Computed values

Q: What does LAK on r2SCAN geometries give for a Zn atom (bonded to 5 O; 3.97 Å from the defect) at interstitial H (charge -1; as H on metal; nearest metals In at 1.9 Å, In at 2.3 Å, Ga at 3.2 Å, In at 3.2 Å and In at 3.3 Å) in low-density amorphous InGaZnO4 (5.53 g/cm³) (remark: such values missed their lab check; a learned potential made the glass; usually not the lowest form at this charge)?
A: The nuclear quadrupole coupling constant C_Q of ⁶⁷Zn is 17.5 MHz.